DFT results

Crystal; Symmetry; Case; Method; Remark; Result
Th3P4-type La3Te4; -; I dopant on a Te site (I_Te), 1/16 substitution; DFT (r2SCAN); -; N(E) within ~0.4 eV of E_F 0.789 states/eV per atom
RhPt2B; Pmmn; (100) surface, 8.3 Å film; hybrid DFT (HSE06); doubtful: the cells may differ in a second way, such as a distortion that only some of them made, so their differences needn't come from the stated change; N(E) within ~0.2 eV of E_F 0.463 states/eV per atom
Sc6ZrS8; Fm-3m; neutral N interstitial, 30-atom cell; DFT (PBEsol); -; N(E) within ~0.4 eV of E_F 0.415 states/eV per atom
CoAsO4; Imma; -; HSE12; -; calculated band gap E_g 4.9 eV
SiO2; #12; As dopant on a Si site (As_Si) (site 1 of 3), 1/12 substitution; BEEF-vdW; -; "net μ_spin per cell 1 μB; maximum site-projected spin moment 0.222 μB"
magnesium silicide (Mg2Si); #129; (100)-oriented surface, 4.1 Å slab; DFT (r2SCAN); -; E_surf 0.7 J m-2
(001)-oriented perovskite InCrO3 surface; -; 7.7 Å slab; LDA+U; "not the ground state; doubtful: it includes the strain energy of another functional's geometry"; E_surf 2.0 J m-2
rhombohedral BiAlO3; R3c; -; hybrid DFT (HSE06); -; "calculated maximum gap around the Fermi energy 4.090 eV; calculated E_gap (HOMO-LUMO) 4.090 eV"
TiMoCN; #186; -; DFT (LDA); -; "N(E) within ~0.4 eV of E_F 0.770 states/eV per atom; maximum site-projected spin moment 0.000 μB"
Ru2PtCuAl2 intermetallic; #123; Ag dopant on a Pt site (Ag_Pt), 1/4 substitution; r²SCAN+SOC; -; ΔE_sub 1.7 eV
HfTe5; -; sheet; DFT (PBEsol); -; ionization energy 4.7 eV
K2ZnTe2; C2/c; neutral Cu interstitial, 30-atom cell, from the pure elements; PET-OMat-S+D3(BJ) (machine-learned potential); -; formation enthalpy 1.8 eV